Calculated properties

Q: What does MACE-MPA-0 (machine-learned potential) give for InAlB2N4 (space group I-42m)?
A: The G$_{VRH}$ is 109.8 GPa, the Young's modulus (Voigt–Reuss–Hill average) is 283.3 GPa, the C$_{11}$ is 307.2 GPa, the C$_{12}$ is 163.7 GPa, the C$_{13}$ is 177.2 GPa and the C$_{33}$ is 389.4 GPa.

Task: estimate the MACE-MPA-0 (machine-learned potential) result for CN5NbTiW4 (space group #6).
Answer: G$_{VRH}$ 141.3 GPa, Young's modulus (Voigt–Reuss–Hill average) 375.0 GPa, VRH Poisson's ratio 0.327, longitudinal sound speed in the polycrystalline material 6.461 km/s, transverse elastic wave velocity in the polycrystal 3.276 km/s and Debye temperature (elastic) 506.2 K

Q: What does MACE-MPA-0 (machine-learned potential) give for Sr2RhZnN (space group P4/mmm)?
A: The G$_{VRH}$ is 25.08 GPa, the Young's modulus (Voigt–Reuss–Hill average) is 63.88 GPa, the C$_{11}$ is 79.05 GPa, the C$_{12}$ is 7.02 GPa, the C$_{13}$ is 32.15 GPa and the C$_{33}$ is 165.9 GPa.

Task: estimate the MACE-MPA-0 (machine-learned potential) result for tetragonal K$_{2}$TiWN$_{4}$ (space group I$\bar{4}$).
Answer: G$_{VRH}$ 19.10 GPa, Young's modulus (Voigt–Reuss–Hill average) 50.34 GPa, C$_{11}$ 97.20 GPa, C$_{12}$ 17.28 GPa, C$_{13}$ 35.62 GPa and C$_{33}$ 52.50 GPa

Q: What does SevenNet-0 (machine-learned potential) give for tetragonal Co$_{4}$Si$_{5}$ (space group I4/mmm)?
A: The G$_{VRH}$ is 39.24 GPa, the Young's modulus (Voigt–Reuss–Hill average) is 111.3 GPa, the C$_{11}$ is 375.0 GPa, the C$_{12}$ is 122.1 GPa, the C$_{13}$ is 206.8 GPa and the C$_{33}$ is 243.2 GPa.

Q: What does PET-MAD-S 1.6+D3(BJ) (machine-learned potential) give for monoclinic ordered WTe$_{0.75}$Se$_{1.25}$ (space group Cm)?
A: The G$_{VRH}$ is 26.00 GPa, the Young's modulus (Voigt–Reuss–Hill average) is 64.28 GPa and the VRH Poisson's ratio is 0.236.

Task: estimate the MACE-MPA-0 (machine-learned potential) result for Nb8CuNi3 (space group C2/m).
Answer: G$_{VRH}$ 42.88 GPa, Young's modulus (Voigt–Reuss–Hill average) 119.2 GPa, VRH Poisson's ratio 0.390, longitudinal sound speed in the polycrystalline material 5.272 km/s, transverse elastic wave velocity in the polycrystal 2.236 km/s and Debye temperature (elastic) 299.5 K

Q: What does SevenNet-0 (machine-learned potential) give for monoclinic Fe$_{2}$PdPt$_{6}$ (space group C2/m)?
A: The G$_{VRH}$ is 48.99 GPa, the Young's modulus (Voigt–Reuss–Hill average) is 136.2 GPa, the VRH Poisson's ratio is 0.391, the longitudinal sound speed in the polycrystalline material is 3.965 km/s, the transverse elastic wave velocity in the polycrystal is 1.680 km/s and the Debye temperature (elastic) is 230.5 K.